Calculated properties

- bare θ-TaN(0001), ending in Ta, surface Ta atom (bonded to H and 3 N, and to O of the adsorbate; level with the adsorbate-free surface's top heavy atom; one of 2 alike) beside reacted EtOH (split into C2H5O (on Ta) and H (on Ta)), adsorbate coverage of 1.12 per nm²: PBEsol ΔSCF on r2SCAN+rVV10 geometries (remark: its lab check passed, but had no case like this; the surface is metastable, as it has a lower form; other products may be lower) Ta 4f7/2 core-level shift with respect to the substrate line -0.30 eV